1. Ta at a Σ = 13 (31-40)[0001] symmetric tilt GB in hexagonal close-packed Ru, areal solute density 1/0.83 nm⁻²: r²SCAN (remark: not checked against measurements; the host has moments that may be an artifact) free-surface segregation energy from a substitutional site in bulk Ru (negative if bound) (solute at its most stable site on either fracture surface) -0.46 eV